Relaxed structures from a DFT study of Rh on Ti's site in TiO2 (P42/mnm)

They can include metastable forms and reference structures, such as a clean host or a free molecule. Learned potentials proposed many of the starting structures, and made any amorphous part.

A periodic cell (O96RhTi47, charge -1), relaxed in HSE06:
144
Lattice="0 9.1924 8.8595 9.1924 0 -8.8595 0 9.1924 -8.8595" pbc="T T T"
O 7.779 7.782 -14.764
O 8.284 10.077 -13.28
Ti 6.947 11.468 -13.293
O 7.787 7.787 -11.811
Ti 9.148 9.127 -11.808
Ti 4.635 9.236 -11.804
O 5.996 10.599 -11.81
O 7.79 12.377 -11.813
O 8.296 5.489 -10.341
Ti 6.866 6.837 -10.331
O 5.487 8.297 -10.34
O 3.707 10.084 -10.334
O 8.298 10.08 -10.332
Ti 6.898 11.548 -10.338
O 5.504 12.902 -10.346
O 8.301 14.681 -10.337
O 7.784 3.187 -8.864
O 6 6 -8.858
O 3.187 7.784 -8.865
O 7.786 7.785 -8.853
Ti 4.593 9.164 -8.855
O 6.003 10.599 -8.86
O 7.786 12.384 -8.86
O 7.783 16.973 -8.858
Ti 9.169 0.007 -8.841
O 8.299 0.885 -7.383
Ti 6.815 2.292 -7.384
O 5.494 3.7 -7.379
O 3.699 5.494 -7.383
O 8.3 5.489 -7.379
Ti 2.275 6.821 -7.384
Ti 6.94 6.94 -7.39
O 0.885 8.297 -7.383
O 5.487 8.301 -7.383
O 3.717 10.064 -7.382
O 8.293 10.088 -7.384
Ti 6.878 11.416 -7.389
Rh 2.296 11.489 -7.383
O 5.482 12.896 -7.382
O 8.295 14.678 -7.378
Ti 6.907 16.09 -7.382
O 6 1.403 -5.907
O 3.185 3.189 -5.909
O 7.784 3.188 -5.899
Ti 9.156 4.588 -5.924
Ti 4.669 4.659 -5.892
O 1.403 6.001 -5.908
O 5.997 5.999 -5.906
O 3.187 7.784 -5.899
O 7.782 7.785 -5.907
Ti -0.001 9.172 -5.93
Ti 4.544 9.197 -5.915
O 6.004 10.601 -5.903
O 7.787 12.385 -5.904
Ti 4.588 13.765 -5.932
Ti 9.145 13.779 -5.915
O 6.001 15.196 -5.901
O 1.366 10.558 -5.844
O 3.222 12.413 -5.837
Ti 2.262 11.483 -4.496
O 3.707 0.894 -4.431
Ti 2.315 2.36 -4.394
O 0.894 3.708 -4.429
O 5.491 3.711 -4.43
O 3.708 5.494 -4.43
O 8.302 5.492 -4.424
Ti 2.307 6.92 -4.433
Ti 6.918 6.96 -4.418
O 0.885 8.282 -4.421
O 5.494 8.301 -4.423
O 3.703 10.08 -4.431
O 8.301 10.088 -4.431
Ti 6.894 11.517 -4.433
O 0.888 12.896 -4.429
O 5.502 12.899 -4.419
O 3.706 14.693 -4.418
O 8.298 14.678 -4.427
Ti 2.344 16.067 -4.433
Ti 6.838 16.081 -4.433
O 5.485 17.489 -4.425
O 3.195 3.197 -2.963
Ti 4.616 4.598 -2.968
Ti 0.033 4.653 -2.96
O 6.002 6.001 -2.951
O 3.185 7.788 -2.954
O 7.784 7.785 -2.954
Ti 4.641 9.231 -2.957
O 5.995 10.6 -2.956
Ti 0.035 13.829 -2.977
O 1.407 15.187 -2.955
O 1.406 5.996 -2.95
O 1.405 10.595 -2.943
O 3.194 12.385 -2.939
O 7.788 12.377 -2.948
Ti 4.543 13.725 -2.949
O 6.003 15.196 -2.949
O 3.183 16.981 -2.949
O 0.891 3.707 -1.472
O 3.71 5.506 -1.484
Ti 2.357 6.904 -1.476
Ti 6.906 6.854 -1.478
O 0.888 8.298 -1.473
O 5.488 8.302 -1.476
O 3.703 10.082 -1.475
O 8.285 10.08 -1.484
Ti 2.271 11.421 -1.514
Ti 6.948 11.512 -1.478
O 0.89 12.894 -1.472
O 5.487 12.896 -1.472
O 3.704 14.678 -1.471
Ti 2.297 16.15 -1.482
O 0.887 17.479 -1.486
Ti 2.305 2.282 -1.401
O 1.367 1.369 -0.065
O 3.225 3.226 -0.064
Ti 0.025 4.561 -0.005
Ti 4.584 4.606 0.02
O 1.407 6.003 0.001
O 6.005 6.002 -0.003
O 3.191 7.786 0.001
Ti 0.01 9.223 -0.028
Ti 4.617 9.163 -0.003
O 1.401 10.592 0
O 5.998 10.594 0.007
O 3.196 12.386 0.014
Ti 0.02 13.749 -0.015
Ti 4.57 13.789 -0.027
O 1.401 15.191 0.005
O 0.872 3.718 1.478
O 3.705 5.482 1.478
Ti 2.221 6.892 1.474
O 0.895 8.294 1.478
O 5.485 8.296 1.476
O 3.703 10.084 1.481
Ti 2.351 11.536 1.482
O 0.89 12.896 1.476
O 1.399 10.594 2.949
O 1.408 6.005 2.957
O 3.192 7.788 2.956
Ti 4.548 9.194 2.955
Ti 0.073 9.256 2.971
O 0.892 8.305 4.428
Ti 0.043 9.229 5.895
O 1.402 10.595 5.897

A periodic cell (O96RhTi47, net moment 1 μB), relaxed in HSE06:
144
Lattice="0 9.1924 8.8595 9.1924 0 -8.8595 0 9.1924 -8.8595" pbc="T T T"
O 7.787 7.787 -14.76
Ti 9.184 9.182 -14.78
O 8.3 5.489 -13.29
O 5.49 8.3 -13.286
O 8.297 10.086 -13.276
O 7.786 7.784 -11.806
Ti 4.607 9.128 -11.819
Ti 9.152 9.226 -11.819
O 5.996 10.601 -11.805
O 7.782 12.386 -11.81
Ti 6.837 11.453 -10.352
O 8.295 5.486 -10.332
Ti 6.927 6.927 -10.328
O 5.485 8.296 -10.338
O 3.694 10.081 -10.333
O 8.297 10.084 -10.334
O 5.488 12.897 -10.328
O 8.301 14.688 -10.33
O 7.785 3.189 -8.857
Ti 4.624 4.613 -8.859
Ti 9.151 4.621 -8.863
O 5.996 6.001 -8.858
O 3.187 7.786 -8.858
O 7.78 7.785 -8.86
Ti 4.552 9.229 -8.866
O 5.994 10.594 -8.861
O 7.787 12.387 -8.853
Ti 4.685 13.843 -8.859
Ti 9.126 13.769 -8.859
O 6.013 15.204 -8.854
Ti 6.92 2.32 -7.402
O 5.486 3.707 -7.381
O 3.705 5.488 -7.381
O 8.299 5.485 -7.384
Ti 2.333 6.913 -7.399
Ti 6.838 6.934 -7.387
O 5.486 8.297 -7.382
O 3.697 10.08 -7.383
O 8.297 10.085 -7.386
Ti 2.26 11.541 -7.376
Ti 6.95 11.464 -7.376
O 5.486 12.897 -7.386
O 8.303 14.688 -7.383
O 8.283 0.915 -7.336
O 0.913 8.284 -7.337
Ti 6.882 16.109 -7.344
O 5.995 1.408 -5.901
O 3.191 3.191 -5.908
O 7.782 3.197 -5.898
Ti 4.558 4.563 -5.905
O 1.407 5.995 -5.9
O 5.999 6.003 -5.905
O 3.194 7.784 -5.898
O 7.785 7.785 -5.91
Ti 9.178 9.125 -5.896
Ti 4.611 9.242 -5.904
O 1.401 10.596 -5.894
O 5.996 10.594 -5.911
O 3.188 12.38 -5.909
O 7.781 12.376 -5.909
Ti 4.589 13.72 -5.906
O 6.008 15.198 -5.908
Ti 6.907 2.364 -4.424
O 0.892 3.702 -4.429
O 5.487 3.705 -4.428
O 3.704 5.486 -4.424
O 8.299 5.49 -4.433
Ti 6.876 6.839 -4.44
Ti 2.304 6.963 -4.422
O 0.894 8.298 -4.42
O 5.488 8.299 -4.427
O 3.701 10.084 -4.429
O 8.297 10.083 -4.439
Ti 2.273 11.436 -4.416
Ti 6.942 11.51 -4.44
O 0.891 12.892 -4.426
O 5.486 12.894 -4.435
O 3.704 14.677 -4.431
Ti 6.894 16.03 -4.419
Ti 2.338 16.116 -4.437
Ti 0.004 4.535 -2.958
O 6.006 6.003 -2.951
O 7.788 7.783 -2.956
Ti 4.633 9.161 -2.954
O 1.406 10.595 -2.951
O 5.993 10.596 -2.954
O 7.785 12.387 -2.964
Ti 4.586 13.813 -2.956
O 1.406 15.184 -2.955
O 6 15.189 -2.956
O 3.197 16.976 -2.965
O 3.19 3.188 -2.949
Ti 4.557 4.623 -2.95
O 1.405 5.999 -2.946
O 3.191 7.785 -2.95
O 3.191 12.379 -2.949
Ti 0.048 13.755 -2.95
Ti 2.339 2.343 -1.478
O 0.887 3.695 -1.48
O 3.705 5.487 -1.473
Ti 2.233 6.86 -1.489
Ti 6.953 6.926 -1.515
O 0.892 8.296 -1.468
O 5.495 8.3 -1.476
O 3.704 10.084 -1.47
O 8.28 10.103 -1.522
Ti 2.357 11.51 -1.476
Ti 6.828 11.454 -1.467
O 0.891 12.896 -1.476
O 5.486 12.896 -1.475
O 3.705 14.677 -1.479
Ti 2.243 16.044 -1.462
O 0.91 17.473 -1.523
Rh 0.009 0.008 0
O 1.373 1.376 0.002
O 3.164 3.167 0.001
O 1.402 5.993 -0.002
O 3.196 7.785 0.006
O 7.816 7.816 0
Ti 0.05 9.199 0.001
Ti 4.538 9.157 0.004
O 1.404 10.596 0.005
O 6.007 10.601 0.002
O 3.19 12.383 0
O 1.407 15.2 0.002
O 0.889 3.695 1.478
O 3.704 5.487 1.473
Ti 2.346 6.869 1.488
O 0.89 8.297 1.473
O 5.498 8.302 1.477
O 3.706 10.083 1.476
Ti 2.267 11.502 1.473
O 0.894 12.896 1.477
O 1.405 5.992 2.948
Ti 4.654 9.262 2.949
Ti 0.008 4.647 2.953
O 3.189 7.775 2.95
O 1.408 10.598 2.95
Ti 0.065 13.851 2.952
O 0.894 8.294 4.417
O 3.701 10.084 4.426
Ti 2.291 11.426 4.418
Ti 0.012 9.229 5.923
O 1.403 10.593 5.892

A periodic cell (O96RhTi47, charge +1, net moment 2 μB), relaxed in HSE06:
144
Lattice="0 9.1924 8.8595 9.1924 0 -8.8595 0 9.1924 -8.8595" pbc="T T T"
O 7.781 7.784 -14.763
Ti 9.149 9.15 -14.728
O 8.298 5.491 -13.288
O 5.494 8.297 -13.282
O 8.296 10.084 -13.278
Ti 6.923 6.921 -13.241
O 7.79 7.787 -11.808
Ti 4.64 9.145 -11.8
O 5.999 10.602 -11.813
O 7.784 12.39 -11.808
O 8.301 5.495 -10.332
Ti 6.949 6.868 -10.313
O 5.489 8.307 -10.336
O 3.694 10.084 -10.332
O 8.305 10.09 -10.334
Ti 6.924 11.556 -10.346
O 5.483 12.896 -10.333
O 8.297 14.695 -10.33
O 7.785 3.188 -8.859
Ti 4.621 4.614 -8.859
O 6.001 6.003 -8.859
O 3.187 7.787 -8.859
O 7.784 7.786 -8.859
Ti 4.607 9.258 -8.869
O 5.997 10.6 -8.855
O 7.788 12.392 -8.861
Ti 4.504 13.688 -8.859
Ti 9.169 13.827 -8.876
O 8.3 0.898 -7.36
Ti 6.87 2.297 -7.396
O 5.488 3.706 -7.383
O 3.704 5.488 -7.383
O 8.305 5.486 -7.383
Ti 2.287 6.853 -7.393
Ti 6.865 6.962 -7.401
O 0.894 8.301 -7.359
O 5.49 8.301 -7.382
O 3.689 10.083 -7.384
O 8.302 10.088 -7.385
Ti 6.876 11.471 -7.375
O 5.48 12.894 -7.385
O 8.291 14.695 -7.386
Ti 2.23 11.452 -7.348
Ti 6.792 16.003 -7.311
O 6.007 1.404 -5.905
O 3.186 3.19 -5.905
O 7.787 3.191 -5.905
Ti 4.625 4.628 -5.897
Ti 9.119 4.564 -5.918
O 1.402 6.009 -5.906
O 5.999 6.003 -5.907
O 3.189 7.79 -5.906
O 7.787 7.789 -5.911
Ti 4.518 9.147 -5.899
O 1.4 10.596 -5.902
O 6.004 10.606 -5.91
O 3.182 12.376 -5.913
O 7.786 12.392 -5.912
Ti 4.554 13.724 -5.896
Ti 9.132 13.765 -5.891
O 5.992 15.189 -5.9
Ti 6.956 6.886 -4.475
Ti 6.85 2.263 -4.426
O 5.48 3.701 -4.429
O 3.7 5.482 -4.427
O 8.296 5.494 -4.439
Ti 2.243 6.869 -4.421
O 0.89 8.297 -4.421
O 5.488 8.302 -4.432
O 3.701 10.084 -4.428
O 8.297 10.085 -4.438
Ti 6.863 11.447 -4.429
Ti 2.303 11.483 -4.403
O 0.894 12.892 -4.424
O 5.481 12.893 -4.433
O 3.701 14.673 -4.43
Ti 0.042 4.563 -2.961
Ti 4.529 4.553 -2.96
O 1.407 6 -2.954
O 5.997 5.994 -2.96
O 7.785 7.782 -2.958
Ti 4.655 9.176 -2.967
Ti 9.143 9.152 -2.99
O 6.006 10.594 -2.958
O 3.191 12.38 -2.955
O 7.789 12.384 -2.952
Ti 4.615 13.823 -2.957
O 1.402 15.198 -2.96
O 6.003 15.193 -2.952
O 3.192 16.981 -2.953
O 3.183 3.183 -2.948
O 3.196 7.786 -2.948
Ti 0.015 9.233 -2.922
O 1.407 10.598 -2.949
Ti 0.065 13.76 -2.945
Ti 2.246 2.237 -1.509
O 0.892 3.694 -1.478
O 3.703 5.485 -1.475
Ti 6.802 6.799 -1.546
Ti 2.359 6.943 -1.479
O 0.897 8.307 -1.474
O 5.504 8.297 -1.478
O 3.711 10.095 -1.473
O 8.303 10.092 -1.501
Ti 2.368 11.474 -1.468
Ti 6.936 11.559 -1.465
O 0.895 12.911 -1.477
O 5.49 12.902 -1.474
O 3.708 14.683 -1.477
Ti 2.356 16.13 -1.458
O 0.899 17.496 -1.499
O 1.367 1.369 -0.001
O 3.174 3.176 0
Ti 0.046 4.654 0.015
O 1.407 5.999 0.003
O 6.035 6.037 -0.001
O 3.198 7.789 -0.004
O 7.865 7.868 -0.001
Rh 9.149 9.149 0.001
Ti 0.047 9.228 0.001
Ti 4.617 9.218 0.016
O 1.409 10.604 -0.001
O 6.011 10.595 0.001
O 3.194 12.39 0
O 1.402 15.205 0.002
O 0.888 3.693 1.475
O 3.7 5.484 1.474
Ti 2.315 6.864 1.493
O 0.895 8.306 1.475
O 5.499 8.297 1.472
O 3.716 10.084 1.476
Ti 2.272 11.577 1.474
O 0.897 12.904 1.477
O 3.199 7.787 2.949
Ti 0.039 9.215 2.926
Ti 4.543 9.182 2.94
O 1.404 10.6 2.949
O 1.413 6.004 2.951
Ti 2.259 6.858 4.434
O 0.891 8.298 4.419
O 3.699 10.087 4.422
Ti 2.334 11.453 4.405
O 0.887 12.898 4.428
O 1.405 10.594 5.902

A periodic cell (O96RhTi47, charge +2, net moment 3 μB), relaxed in HSE06:
144
Lattice="0 9.1924 8.8595 9.1924 0 -8.8595 0 9.1924 -8.8595" pbc="T T T"
O 7.775 7.778 -14.873
O 8.297 10.07 -13.31
O 7.771 7.769 -11.831
Ti 9.122 9.149 -11.822
Ti 4.695 9.21 -11.807
O 5.999 10.591 -11.817
O 7.782 12.381 -11.817
O 8.299 5.495 -10.335
Ti 6.959 6.871 -10.27
O 5.494 8.302 -10.334
O 3.705 10.09 -10.341
O 8.295 10.071 -10.345
Ti 6.877 11.56 -10.337
O 5.495 12.907 -10.338
O 8.283 14.698 -10.32
O 7.794 3.19 -8.865
O 6.003 6.001 -8.862
O 3.191 7.795 -8.865
O 7.784 7.782 -8.855
Ti 4.574 9.165 -8.869
Ti 9.164 9.245 -8.856
O 1.432 10.627 -8.853
O 5.998 10.598 -8.858
O 7.79 12.377 -8.866
Ti 9.171 13.745 -8.884
Ti 9.178 4.554 -8.844
O 6.006 15.198 -8.829
O 7.777 16.969 -8.752
O 8.313 0.898 -7.383
Ti 6.831 2.231 -7.382
O 5.484 3.703 -7.38
O 3.702 5.484 -7.385
O 8.295 5.479 -7.382
Ti 2.235 6.827 -7.383
Ti 6.829 6.924 -7.385
O 0.897 8.314 -7.382
O 5.484 8.291 -7.386
O 3.707 10.104 -7.382
O 8.298 10.076 -7.386
Ti 6.836 11.43 -7.382
Ti 2.388 11.618 -7.383
O 5.488 12.896 -7.379
O 8.283 14.679 -7.38
Rh 6.934 16.127 -7.382
O 6 1.401 -5.911
O 3.183 3.184 -5.907
O 7.793 3.192 -5.898
Ti 4.61 4.571 -5.908
Ti 9.131 4.626 -5.916
O 1.402 5.999 -5.912
O 5.999 6.005 -5.904
O 3.19 7.795 -5.9
O 7.78 7.786 -5.91
Ti 4.528 9.226 -5.903
Ti 0.152 9.322 -5.909
O 1.434 10.626 -5.911
O 6.001 10.595 -5.907
O 3.204 12.401 -5.896
O 7.795 12.372 -5.899
Ti 4.639 13.756 -5.907
Ti 9.16 13.774 -5.873
O 6.005 15.2 -5.935
Ti 6.888 6.943 -4.497
O 0.877 8.297 -4.45
O 8.282 14.698 -4.45
Ti 6.937 2.336 -4.434
O 5.481 3.702 -4.433
O 3.699 5.483 -4.43
O 8.298 5.499 -4.431
Ti 2.337 6.931 -4.435
O 5.496 8.3 -4.427
O 3.709 10.088 -4.424
O 8.296 10.074 -4.414
Ti 2.247 11.544 -4.374
Ti 6.969 11.488 -4.429
O 0.899 12.898 -4.419
O 5.495 12.907 -4.429
O 3.715 14.688 -4.425
Ti 2.372 16.087 -4.431
O 5.508 17.475 -4.441
Ti 6.798 15.984 -4.321
O 3.188 3.186 -2.958
Ti 4.522 4.562 -2.967
O 1.399 5.998 -2.957
O 5.986 5.989 -2.967
O 3.185 7.786 -2.957
Ti 4.655 9.245 -2.972
O 1.403 10.601 -2.959
Ti 0.047 13.86 -2.953
Ti 0.086 4.62 -2.935
O 7.771 7.77 -2.933
Ti 9.138 9.131 -2.943
O 5.999 10.59 -2.946
O 3.187 12.379 -2.947
O 7.786 12.378 -2.948
Ti 4.55 13.723 -2.941
O 1.398 15.192 -2.947
O 5.991 15.178 -2.938
O 3.188 16.976 -2.948
Ti 6.787 6.802 -1.585
Ti 2.331 2.268 -1.534
O 0.9 3.704 -1.482
O 3.715 5.494 -1.477
Ti 2.278 6.963 -1.478
O 0.881 8.296 -1.49
O 5.505 8.281 -1.46
O 3.699 10.08 -1.477
O 8.297 10.069 -1.456
Ti 2.259 11.421 -1.457
Ti 6.914 11.525 -1.472
O 0.883 12.897 -1.476
O 5.482 12.892 -1.475
O 3.701 14.674 -1.474
Ti 2.32 16.126 -1.473
O 0.878 17.489 -1.454
Ti 0.131 0.15 0.004
O 3.207 3.207 -0.008
Ti 4.566 4.635 0.001
O 1.402 6.002 0
O 3.18 7.794 -0.007
Ti 4.555 9.167 -0.013
O 1.399 10.593 -0.001
O 6 10.595 0.005
O 3.183 12.376 0.001
Ti 4.573 13.798 0
O 1.402 15.194 0.006
O 0.91 3.709 1.476
O 3.702 5.488 1.474
Ti 2.242 6.831 1.475
O 0.884 8.298 1.48
O 5.485 8.284 1.475
O 3.71 10.071 1.478
Ti 2.314 11.569 1.476
O 0.885 12.898 1.475
O 1.404 5.999 2.954
O 3.185 7.789 2.962
Ti 0.055 9.161 2.951
Ti 4.548 9.195 2.957
O 1.401 10.592 2.954
O 0.88 8.296 4.439
O 3.701 10.079 4.428
Ti 2.264 11.417 4.407
O 0.887 12.895 4.432
O 1.411 10.595 5.914

A periodic cell (O96RhTi47, charge +1, net moment 2 μB), relaxed in HSE06:
144
Lattice="0 9.1924 8.8595 9.1924 0 -8.8595 0 9.1924 -8.8595" pbc="T T T"
O 7.792 7.784 -14.747
O 8.298 5.49 -13.284
O 5.486 8.302 -13.284
O 8.299 10.079 -13.288
Ti 6.962 11.501 -13.284
O 7.788 7.787 -11.806
Ti 4.667 9.219 -11.767
Ti 9.155 9.163 -11.812
O 5.998 10.593 -11.811
O 7.786 12.377 -11.818
O 8.302 5.487 -10.332
Ti 6.902 6.849 -10.313
O 5.492 8.297 -10.332
O 3.704 10.083 -10.335
O 8.304 10.081 -10.334
Ti 6.869 11.554 -10.334
O 5.492 12.895 -10.341
O 8.297 14.683 -10.344
O 7.789 3.185 -8.863
O 6.005 5.996 -8.861
O 3.192 7.786 -8.866
O 7.79 7.78 -8.857
Ti 9.178 9.238 -8.872
O 1.409 10.595 -8.861
O 6.001 10.597 -8.86
O 3.191 12.379 -8.857
O 7.784 12.393 -8.863
Ti 9.117 13.804 -8.89
Ti 9.186 0.038 -8.846
Ti 4.58 9.142 -8.842
O 8.302 0.882 -7.384
Ti 6.825 2.254 -7.383
O 5.488 3.693 -7.38
O 3.699 5.485 -7.387
O 8.304 5.482 -7.382
Ti 2.244 6.81 -7.385
Ti 6.963 6.882 -7.384
O 0.89 8.296 -7.383
O 5.485 8.297 -7.384
O 3.702 10.079 -7.383
O 8.298 10.084 -7.387
Ti 6.859 11.418 -7.386
Ti 2.332 11.484 -7.383
O 5.488 12.893 -7.383
O 8.26 14.713 -7.383
Rh 6.855 16.133 -7.384
O 6 1.384 -5.916
O 3.184 3.191 -5.911
O 7.792 3.183 -5.903
Ti 4.624 4.567 -5.899
O 1.397 6 -5.91
O 6.005 5.996 -5.906
O 3.194 7.784 -5.902
O 7.79 7.78 -5.91
Ti 0.042 9.18 -5.922
Ti 4.582 9.15 -5.925
O 1.41 10.594 -5.906
O 6.004 10.594 -5.909
O 3.194 12.377 -5.911
O 7.788 12.39 -5.904
Ti 4.611 13.733 -5.921
Ti 9.119 13.809 -5.879
O 6.003 15.187 -5.885
Ti 6.897 6.851 -4.455
O 3.698 0.897 -4.424
O 5.486 3.698 -4.435
O 3.703 5.485 -4.431
O 8.302 5.487 -4.435
Ti 2.339 6.922 -4.43
O 0.893 8.295 -4.429
O 5.492 8.297 -4.435
O 3.705 10.083 -4.433
O 8.302 10.085 -4.431
Ti 2.298 11.45 -4.415
Ti 6.944 11.489 -4.436
O 0.894 12.896 -4.431
O 5.492 12.894 -4.428
O 3.71 14.681 -4.428
Ti 2.379 16.07 -4.437
Ti 6.836 16.113 -4.403
O 3.186 3.192 -2.956
Ti 4.564 4.587 -2.959
O 6.001 6.002 -2.963
O 3.19 7.784 -2.956
O 7.788 7.787 -2.961
Ti 9.167 9.149 -2.956
Ti 4.673 9.226 -2.999
O 1.406 10.604 -2.952
O 6 10.591 -2.957
O 3.187 12.383 -2.951
Ti 0.045 13.852 -2.973
O 1.406 15.187 -2.958
O 3.192 16.975 -2.951
Ti 0.052 4.663 -2.937
O 1.404 5.997 -2.949
O 7.787 12.376 -2.949
Ti 4.591 13.753 -2.949
O 6.003 15.193 -2.945
Ti 2.301 2.256 -1.492
O 0.893 3.704 -1.475
O 3.709 5.489 -1.478
Ti 2.312 6.95 -1.47
Ti 6.837 6.921 -1.505
O 0.9 8.301 -1.476
O 5.485 8.303 -1.482
O 3.698 10.09 -1.483
O 8.299 10.079 -1.476
Ti 2.234 11.531 -1.479
Ti 6.935 11.535 -1.481
O 0.884 12.902 -1.472
O 5.489 12.888 -1.476
O 3.705 14.675 -1.474
Ti 2.303 16.14 -1.481
O 0.893 17.487 -1.482
Ti 4.503 9.27 -0.07
Ti 0.017 4.555 0
Ti 4.546 4.605 0.014
O 1.409 5.999 0.003
O 6.001 5.996 -0.023
O 3.205 7.788 0
O 7.791 7.785 -0.02
O 1.402 10.604 0.001
O 5.998 10.578 0.009
O 3.183 12.384 0.003
Ti 4.573 13.815 -0.009
O 1.395 15.194 0.001
O 0.896 3.694 1.476
O 3.712 5.484 1.476
Ti 2.244 6.87 1.478
O 5.559 8.223 1.476
O 0.9 8.298 1.48
O 3.73 10.054 1.477
Ti 2.237 11.591 1.476
O 0.875 12.912 1.475
O 1.413 5.996 2.95
Ti 0.01 4.552 2.95
O 3.209 7.784 2.952
Ti 0.049 9.175 2.962
Ti 4.502 9.27 3.022
O 1.403 10.602 2.951
O 0.897 8.303 4.426
Ti 2.233 11.53 4.432
O 0.885 12.902 4.424
O 1.406 10.604 5.904

A periodic cell (O96RhTi47, net moment 1 μB), relaxed in HSE06:
144
Lattice="0 9.1924 8.8595 9.1924 0 -8.8595 0 9.1924 -8.8595" pbc="T T T"
O 7.784 7.787 -14.755
Ti 9.153 9.159 -14.782
Ti 6.916 6.876 -13.276
O 5.488 8.298 -13.287
O 8.295 10.084 -13.278
O 7.785 7.783 -11.811
Ti 4.63 9.141 -11.808
Ti 9.176 9.248 -11.82
O 5.995 10.6 -11.812
O 7.782 12.386 -11.808
Ti 6.926 11.545 -10.352
O 8.302 5.492 -10.332
Ti 6.934 6.894 -10.335
O 5.49 8.303 -10.337
O 3.693 10.081 -10.332
O 8.3 10.088 -10.336
O 5.485 12.895 -10.331
O 8.3 14.687 -10.334
O 7.781 3.185 -8.86
Ti 4.642 4.633 -8.859
O 5.999 6.001 -8.861
O 3.184 7.783 -8.86
O 7.784 7.785 -8.86
Ti 4.606 9.254 -8.859
O 5.994 10.596 -8.856
O 7.789 12.389 -8.863
Ti 4.532 13.694 -8.86
Ti 9.152 13.822 -8.865
Ti 6.867 2.275 -7.401
O 5.484 3.706 -7.383
O 3.703 5.486 -7.382
O 8.302 5.487 -7.385
Ti 2.27 6.856 -7.398
Ti 6.902 6.951 -7.385
O 5.488 8.299 -7.384
O 3.692 10.078 -7.385
O 8.298 10.087 -7.388
Ti 6.915 11.425 -7.376
O 5.482 12.895 -7.387
O 8.299 14.684 -7.385
Ti 6.83 16.091 -7.375
O 8.275 0.908 -7.338
O 0.905 8.277 -7.338
Ti 2.25 11.481 -7.344
O 5.993 1.407 -5.9
O 3.187 3.191 -5.907
O 7.782 3.196 -5.902
Ti 9.123 4.539 -5.909
Ti 4.613 4.626 -5.905
O 1.405 5.997 -5.9
O 5.998 6 -5.908
O 3.194 7.784 -5.902
O 7.784 7.783 -5.91
Ti 4.53 9.125 -5.907
O 1.404 10.597 -5.901
O 6.006 10.601 -5.911
O 3.186 12.376 -5.911
O 7.789 12.386 -5.913
Ti 4.62 13.745 -5.906
Ti 9.144 13.762 -5.904
O 6.001 15.194 -5.908
Ti 6.829 2.286 -4.424
O 5.484 3.701 -4.429
O 3.702 5.484 -4.426
O 8.296 5.488 -4.435
Ti 2.226 6.891 -4.421
Ti 6.927 6.865 -4.443
O 0.89 8.295 -4.421
O 5.486 8.298 -4.43
O 3.699 10.082 -4.432
O 8.298 10.084 -4.441
Ti 6.878 11.439 -4.438
Ti 2.324 11.46 -4.419
O 0.888 12.892 -4.429
O 5.486 12.894 -4.437
O 3.703 14.677 -4.432
O 8.296 14.68 -4.432
Ti 2.275 16.041 -4.436
O 3.187 3.185 -2.952
Ti 0.033 4.557 -2.954
Ti 4.545 4.608 -2.952
O 1.404 5.999 -2.952
O 6.003 6.001 -2.953
O 7.788 7.785 -2.968
Ti 4.657 9.185 -2.958
O 1.406 10.597 -2.951
O 5.996 10.597 -2.966
O 3.192 12.381 -2.955
O 7.785 12.389 -2.957
Ti 0.064 13.774 -2.956
Ti 4.594 13.815 -2.953
O 1.406 15.186 -2.966
O 6.002 15.191 -2.952
O 3.198 16.976 -2.957
O 3.19 7.786 -2.948
Ti 9.139 9.157 -2.939
Ti 2.268 2.244 -1.513
O 0.889 3.694 -1.478
O 3.703 5.485 -1.475
Ti 6.854 6.852 -1.484
Ti 2.332 6.957 -1.488
O 0.897 8.301 -1.47
O 5.495 8.302 -1.481
O 3.708 10.091 -1.474
O 8.28 10.103 -1.524
Ti 2.327 11.506 -1.471
Ti 6.933 11.551 -1.466
O 0.897 12.902 -1.48
O 5.488 12.9 -1.477
O 3.707 14.68 -1.481
Ti 2.337 16.138 -1.461
O 0.909 17.472 -1.524
O 1.374 1.376 -0.002
O 3.177 3.177 0.001
Ti 0.031 4.655 0.005
O 1.405 5.994 0.003
O 6.022 6.026 -0.001
O 3.196 7.79 -0.004
O 7.814 7.818 0
Ti 0.057 9.209 -0.002
Ti 4.574 9.228 0
Rh 9.177 9.177 -0.001
O 1.405 10.601 -0.002
O 6.002 10.597 0
O 3.187 12.385 -0.001
O 1.403 15.198 0
O 0.886 3.691 1.475
O 3.701 5.485 1.471
Ti 2.32 6.844 1.49
O 0.895 8.301 1.472
O 5.492 8.299 1.476
O 3.707 10.085 1.474
Ti 2.286 11.563 1.472
O 0.895 12.899 1.476
O 1.415 6 2.948
O 3.197 7.785 2.947
O 1.405 10.597 2.949
Ti 0.058 9.192 2.963
Ti 4.552 9.176 2.952
O 0.894 8.295 4.416
O 3.698 10.083 4.425
Ti 2.327 11.466 4.417
O 0.888 12.894 4.43
O 1.408 10.596 5.9
